a two-atom system of uncharged Ir and Tl in free space (b = 0 trajectory on the lowest electronic state found, as a function of relative translational energy) was studied in scalar-relativistic LDA (remark: not checked against measurements; lacks spin-orbit coupling, which matters here), where its distance of closest approach (at 1 eV) equals 1.959 Å, its distance of closest approach (at 3 eV) equals 1.894 Å, its distance of closest approach (at 10 eV) equals 1.747 Å, its distance of closest approach (at 30 eV) equals 1.542 Å and its distance of closest approach (at 100 eV) equals 1.283 Å.
A Ga atom (bonded to 4 O; 2.53 Å from the defect) at an O vacancy holding two H (charge +2; as one H on metal and a hydroxyl; the missing O was bonded to 3 In and 1 Ga; nearest metals In at 2.2 Å, In at 2.2 Å, In at 2.3 Å, Ga at 2.4 Å and In at 3.1 Å) in a-In–Ga–Zn–O with cation ratio In:Ga:Zn = 4:1:1 was studied in r2SCAN (remark: such values missed their lab check; a learned potential made the glass), where its quadrupole coupling C_Q of ⁷¹Ga equals 18.3 MHz and its field-gradient asymmetry η equals 0.34.
Within r²SCAN-D4/SMD//B3LYP-D4, the aqueous cleavage of the Si-Si bond of Si(OH)F2-SiH3 (a cluster model of silicon) by F⁻ (3 further explicit waters, etchant at 1 mol/L, associative path) (remark: this method missed its lab check) is found to have a Gibbs energy barrier at 25 °C (largest rise from the reactants or any minimum reached first) of 67.6 kJ/mol and a log10 of the Eyring rate per bond in s⁻¹ (25 °C, 1 mol/L of etchant) of 0.9.
Within RPBE, substitutional chlorine on the aluminum site in Al3Sc (space group Pm-3m) (remark: not checked against measurements) is found to have a formation energy relative to that of Cl's most stable site (extreme Al-rich limit, where a native defect costs no energy) of 0.80 eV, a formation energy relative to that of Cl's most stable site (extreme Sc-rich limit, where a native defect costs no energy) of 0.00 eV and a formation energy relative to that of Cl's most stable site (chemical potentials midway between their two extremes) of 0.00 eV.
gaseous SnCl2(NEtMe) (name: dichloro(ethylmethylamido)tin) was studied in ωB97M-V without VV10//ωB97X-D3(BJ) (remark: not checked against measurements), where its mean static electronic polarizability equals 17.8 Å³.
An ordered monolayer of the aminosilane C15H35NSi (O-H* + R-SiMe2(NMe2) → O-SiMe2R* + HNMe2, R = undecyl) on α-cristobalite SiO2(101) with 4.9 single silanols per nm² (2.45 molecules per nm², 2 per cell) was studied in rev-vdW-DF2, where its number of gauche bonds in the tails equals 0 per cell, its mean number of bonds to the surface equals 1 per molecule and its mean bond length from the molecule's Si to the surface's O equals 1.69 Å.
a 4-layer stack of MoSe2 in AbA CaC AcA CaC stacking (sites lettered from the bottom, anions in capitals) was studied in rev-vdW-DF2 (remark: not checked against measurements), where its mean electrostatic potential at layer 2's atoms minus layer 1's (from the bottom) equals 61.7 mV, its mean electrostatic potential at layer 3's atoms minus layer 2's (from the bottom) equals 0.6 mV and its mean electrostatic potential at layer 4's atoms minus layer 3's (from the bottom) equals -9.7 mV.
An In atom (neighbours O at 2.09, 2.12, 2.20, 2.28 and 2.40 Å; nearest metal Zn at 3.21 Å; 2.24 Å from the defect) at an O vacancy (charge +1; the missing O was bonded to 2 In and 1 Ga; nearest metals Ga at 1.8 Å, In at 2.2 Å, In at 2.2 Å, Ga at 3.3 Å and Ga at 3.5 Å) in a-In–Ga–Zn–O with cation ratio In:Ga:Zn = 1:1:2 was studied in r2SCAN (remark: a learned potential made the glass; it may ionize in a larger cell; this form is never the stable one in HSE06), where its net s spin on the atom (in its PAW sphere) equals 0.029 electrons, its net p spin on the atom (in its PAW sphere) equals 0.020 electrons and its net d spin on the atom (in its PAW sphere) equals 0.008 electrons.
Within transition-state theory on r²SCAN+rVV10, one CO molecule in hydrogenated amorphous silicon nitride (a-SiN:H, 20 at.% H, Si44N62H26 supercell) (one cell's bottleneck, 9 Si/9 N ring, center 1.87 Å from nearest undisplaced glass atom, min. contact C–H 1.84 Å) (remark: not checked against measurements; the glass is a bond-switching model; for the intact gas, which may also react with the glass; uncertain by an order of magnitude or more; a real film may be far more permeable) is found to have a log10 of the permeability in mol/(m s Pa) (that cell's, dilute gas, 25 °C) of -33.0, a log10 of the permeability in mol/(m s Pa) (that cell's, dilute gas, 200 °C) of -26.7 and a log10 of the permeability in mol/(m s Pa) (that cell's, dilute gas, 400 °C) of -23.4.
Within LAK on r²SCAN geometries, an In atom (bonded to 5 O; to 6 O without the defect; 2.56 Å from the defect) at an O vacancy holding two H (charge +2; as one H on metal and a hydroxyl; the missing O was bonded to 4 In; nearest metals In at 2.1 Å, In at 2.3 Å, In at 2.6 Å, In at 2.6 Å and In at 3.3 Å) in a-In–Ga–Zn–O with cation ratio In:Ga:Zn = 4:2:3 (remark: such values missed their lab check, which had only other elements; a learned potential made the glass) is found to have a quadrupole coupling C_Q of ¹¹⁵In of 224 MHz.
HBr on β-Si3N4(0001) with surface coverages of 6.0 NH2/nm² and 6.0 NH/nm² (undissociated, 0.67 molecules/nm²) was studied in ωB97M-V//r²SCAN+rVV10 (remark: not checked against measurements; at best metastable, as a reacted form is lower in r2SCAN+rVV10), where its adsorption energy (negative if bound) equals -0.20 eV.
Within r²SCAN-D4//ωB97X-D3(BJ), the electron-attachment-induced fragmentation of vapor-phase CCl2BrI into CCl2Br⁻ and neutral I (remark: not checked against measurements) is found to have a thermochemical threshold energy at 0 K of -0.61 eV.
Within transition-state theory on r²SCAN+rVV10 with PBEsol's prefactor, a single Ru adatom on one layer of pseudomorphic Co on Ru(0001) (remark: not checked against measurements; a lower site may have been missed; the adatom is metastable, as it's lower once it enters or rearranges the surface; it's partly embedded in the top layer; the program warned about an electronic state; functionals disagree on its spin; the added element's arrangement is assumed) is found to have a rate per path of hopping in the easiest direction (25 °C) of 150000 s⁻¹, a rate per path of hopping in the easiest direction (100 °C) of 5e+06 s⁻¹, a rate per path of hopping in the easiest direction (250 °C) of 2.8e+08 s⁻¹ and a rate per path of hopping in the easiest direction (400 °C) of 2.6e+09 s⁻¹.
Within harmonic transition-state theory on RPBE//rev-vdW-DF2, the elementary step C2H5* + * → CH3* + CH2* on Mo(111) is found to have a log10 of the forward rate constant in s⁻¹ (200 °C) of 2.6, a log10 of the forward rate constant in s⁻¹ (300 °C) of 4.5, a log10 of the forward rate constant in s⁻¹ (400 °C) of 5.8 and a log10 of the backward rate constant in s⁻¹ (300 °C, per site at unit coverages) of 2.8.
Within B2GP-PLYP-D3(BJ)//ωB97X-D3(BJ), the gas-phase dissociation GeF4(PMe3) → GeF4 + PMe3 (remark: not checked against measurements) is found to have a bond dissociation energy at 0 K of 0.88 eV.
Within r²SCAN+rVV10, the etch step (*Si)GeI3 + I2(g) → *SiI + GeI4(g) (I2 breaking the last Ge-Si back bond) on Si(111) whose top-layer Si atoms each carry one H (1.15 nm² supercell) (remark: not checked against measurements) is found to have a reaction energy (from the separated reactants to the separated products) of -1.20 eV.
the reaction Ti(N(CH3)2)4* → Ti(N(CH3)2)3* + N(CH3)2* on Si-terminated C54-TiSi2(111) precovered with 8.8 Cl per nm² (supercell area of 1.82 nm²) was studied in harmonic transition-state theory on rev-vdW-DF2 (remark: this method missed its lab check on clean surfaces' barriers; the surface itself rearranges; the layer rearranges into a higher form than its reference, and a lower one may exist; may include a further rebuilding of the surface; any barrier to entering the layer is left out; only an estimate, as no saddle converged; may be too fast, as any rise to the separated fragments isn't counted), where its log10 of the reaction probability per collision from the gas (300 °C, if the layer doesn't block it) equals -10.7.
Hf(OiPr)4 adsorbed on W(110), with half a layer of O in threefold hollows (2×1) (undissociated, 0.59 molecules/nm²) was studied in vdW-DF2, where its shortest bond from adsorbate Hf to surface O equals 2.26 Å.
Within r2SCAN, the Ru vacancy on Al-terminated CsCl-type RuAl(100) (ideal cut, lowest-energy termination) (remark: this method missed its lab check on pure metals' adatoms; uses lower magnetic states in which it wasn't relaxed) is found to have a migration barrier of 2.56 eV and an activation energy of diffusion, formation plus migration (stoichiometric crystal at 300 °C) of 4.15 eV.
A surface O atom (bonded to 2 Al; accepting an H bond from O; 2.5 Å below the surface's top heavy atom) of non-crystalline Al2O3 carrying 7.2 OH per nm² of surface was studied in PBEsol ΔSCF on r²SCAN+rVV10 geometries (remark: one small patch, and a learned potential made the glass; the surface is metastable, as it has a lower form), where its core-level O 1s binding energy (from the vacuum level, calibrated to one measured line) equals 535.89 eV and its core-level O 1s binding-energy shift (relative to the substrate's own line) equals -0.15 eV.
Within scalar-relativistic r²SCAN, a two-atom system of uncharged Y and Cd in free space (lowest state found, E(AB) − E(A) − E(B)) (remark: not checked against measurements) is found to have an interaction energy (2.2 Å apart) of 2.220 eV, an interaction energy (2.4 Å apart) of 0.857 eV, an interaction energy (2.6 Å apart) of 0.209 eV, an interaction energy (2.8 Å apart) of -0.090 eV and an interaction energy (3 Å apart) of -0.265 eV.
Within r2SCAN, an extra Ca atom in amorphous Ta2O5 (charge +2, Fermi level at mid-gap, mean over cells' lowest sites) (remark: not checked against measurements; a learned potential made the glass) is found to have a solution energy (against bulk Ca) of -6.09 eV and a solution energy (against a free Ca atom) of -8.19 eV.
Within optB88-vdW//rev-vdW-DF2, Co(acac)2 → Co(CH3C(O)CHC(CH2)O)(acac) + H (all species adsorbed on Co(0001)) (acac: acetylacetonate) (remark: this method puts whole depositions too far uphill) is found to have a reaction energy (each species adsorbed separately) of -0.29 eV.
an N vacancy near the interface of Si3N4 on the polar faces of Al0.25Ga0.75N (2.3 Å into the amorphous Si3N4 from interface 2, the N face, (000-1), of Al0.25Ga0.75N against Si3N4, at a site bonded to 3 Si) was studied in TASK (remark: one site in one model; one charge is only metastable; the glass itself may hold the carrier; the defect moves or rebonds away from this site; includes a wider rearrangement of the stack; a lower state of another sort isn't counted; not converged with the cell's size; the same calculation in HSE06 missed its lab check), where its transition level above valence band of Al0.25Ga0.75N (+3/+2) equals 3.78 eV.